First-principles data

(041) Sc3P surface (Cmcm) by GGA-PBEsol => work function Φ 3.35 eV
trigonal magnesium bromide (0001)/rhombohedral strontium nitride iodide (10-14) junction, coincidence cell 2 by r²SCAN+rVV10 => work of separation 0.200 J/m^2, shortest nearest-neighbour distance across the interface 3.55 Å, interfacial dipole shift -0.395 eV
In0.1875Ga0.8125As0.25Sb0.75/aluminum antimonide heterostructure, pseudomorphic on GaSb(001) by HSE06 + spin-orbit coupling => conduction band step from In0.1875Ga0.8125As0.25Sb0.75 to AlSb 0.785 eV, valence band step from AlSb to In0.1875Ga0.8125As0.25Sb0.75 0.358 eV, computed band gap Eg of In0.1875Ga0.8125As0.25Sb0.75 0.313 eV, computed band gap Eg of AlSb 1.46 eV
hexagonal Ti2AlC (0001)/cubic boron nitride (111)B junction, coincidence cell 3 by r²SCAN+rVV10 => shortest nearest-neighbour distance across the interface 2.07 Å, interfacial dipole shift -0.590 eV
tungsten (110) [Im-3m]/titanium disilicide (001) [Fddd] junction, coincidence cell 2 by r²SCAN+rVV10 => work of separation 4.84 J/m^2, shortest nearest-neighbour distance across the interface 2.45 Å, contact potential difference (CPD) 1.33 eV
Cmc21 Cs2S3(110) on P-3m1 La2O2S(0001) by r²SCAN+rVV10 => work of separation 0.376 J/m^2, shortest nearest-neighbour distance across the interface 2.65 Å, interfacial dipole shift -0.751 eV
LaRuSiO (P4/nmm) by GGA-PBEsol => magnetization M 0.00 μB/atom
Fm-3m CaO(100) on P63/mmc SrIn2P2(0001) by r²SCAN+rVV10 => work of separation 0.639 J/m^2, shortest nearest-neighbour distance across the interface 2.26 Å, interfacial dipole shift -2.65 eV
cubic cadmium fluoride (111)/hexagonal molybdenum diselenide (0001) junction by r²SCAN+rVV10 => work of separation 0.345 J/m^2, shortest nearest-neighbour distance across the interface 2.95 Å, interfacial dipole shift 0.400 eV
In0.25Al0.1875Ga0.5625N/AlN on GaN(0001) by HSE06 + spin-orbit coupling (remark: this method failed a lab check: barrier for holes) => valence band step from AlN to In0.25Al0.1875Ga0.5625N 0.572 eV
P63/mmc Mg(0001) on P63mc AlN(0001)B, fit 2 by r²SCAN+rVV10 => shortest nearest-neighbour distance across the interface 2.40 Å
P42/mnm IrO2(100) on P2/c YTaO4(001) by r²SCAN+rVV10 => shortest nearest-neighbour distance across the interface 1.99 Å, interfacial dipole shift 0.498 eV
(010) wurtzite-derived MgGeN2 surface by HSE06, as a correction to r²SCAN => ionisation potential at the HSE06 level 6.42 eV, electron affinity χ calculated with HSE06 2.31 eV
R-3m YOF(0001) on C2/m MnPS3(001) by r²SCAN+rVV10 => work of separation 0.257 J/m^2, shortest nearest-neighbour distance across the interface 2.90 Å, interfacial dipole shift 0.107 eV
bismuth contact on InGaAs2 (110) by r²SCAN => interface energy 0.512 J/m^2
F-43m AlAs(110) on Cmc21 Bi2GeO5(100) by r²SCAN+rVV10 => work of separation 1.77 J/m^2, shortest nearest-neighbour distance across the interface 1.77 Å, interfacial dipole shift 0.104 eV
trigonal discandium carbide (0001)/orthorhombic AuSn4 (001) junction by r²SCAN+rVV10 => work of separation 2.67 J/m^2, shortest nearest-neighbour distance across the interface 2.85 Å, contact potential difference (CPD) -0.127 eV
hafnium nitride (100) contact to ML bismuth oxychloride by r²SCAN+rVV10 with HSE06 band edges (remark: this method failed a lab check: a barrier's change between two contacts, against spectra) => p-type Schottky barrier 4.34 eV
tetragonal Ca4As2O (101) on top of rhombohedral KNdTe2 (0001) by r²SCAN+rVV10 with HSE06 band edges (remark: 4f levels left out) => valence band step from KNdTe2 to Ca4As2O 0.916 eV, conduction band step from KNdTe2 to Ca4As2O 1.19 eV
P-3m1 MgCl2(0001) on Pa-3 MgSe2(110) by r²SCAN+rVV10 with HSE06 band edges => valence band step from MgSe2 to MgCl2 -2.98 eV, conduction band step from MgSe2 to MgCl2 1.35 eV
Pm-3m KZnF3(100) on F-43m CuI(110) by r²SCAN+rVV10 with HSE06 band edges => valence band step from CuI to KZnF3 -2.89 eV, conduction band step from CuI to KZnF3 0.933 eV
Y3Ge5 contact on germanium (001) by r²SCAN => interface energy 0.635 J/m^2
copper contact on germanium (111) by r²SCAN with HSE06 band edges => n-type Schottky barrier 0.564 eV, p-type Schottky barrier 0.0882 eV [measured: Cu on Ge: Schottky barrier for electrons = 0.5 eV]
Ta2Ni2RuSi (Cmcm) by r²SCAN => magnetization M 0.00 μB/atom
hexagonal LaZn5 (10-10)/cubic germanium (110) junction, coincidence cell 3 by r²SCAN+rVV10 => shortest nearest-neighbour distance across the interface 2.54 Å, interfacial dipole shift -1.34 eV
orthorhombic InGaN2 (100) [wurtzite (11-20)] on top of orthorhombic AlGaN2 (010) [wurtzite (10-10)], coincidence cell 2 by r²SCAN+rVV10 with HSE06 band edges => valence band step from AlGaN2 to InGaN2 1.15 eV, conduction band step from AlGaN2 to InGaN2 -1.64 eV
osmium contact on Ga2AsSb (110) by r²SCAN with HSE06 band edges (remark: this method failed a lab check: a barrier's change between two contacts on one III–V crystal; this method failed a lab check: a barrier's change between two nitrides or other such compounds on Si or Ge) => n-type Schottky barrier 0.150 eV, p-type Schottky barrier 0.262 eV
nickel (001) bonded to Ti-ended lead titanate (100) by r²SCAN+rVV10 => interfacial distance 1.85 Å
tetragonal Zr3Te (100)/cubic zinc sulfide (110) junction by r²SCAN+rVV10 (remark: this method failed a lab check: work of separation) => work of separation 1.86 J/m^2
P63/mmc Nd(0001) on P4/nmm InBi(001) by r²SCAN+rVV10 => work of separation 1.62 J/m^2, shortest nearest-neighbour distance across the interface 3.00 Å, contact potential difference (CPD) -1.10 eV
nickel contact on cadmium selenide (000-1) by r²SCAN => interface energy 1.15 J/m^2
Co3Ni (Pmma) by r²SCAN => magnetization M 1.51 μB/atom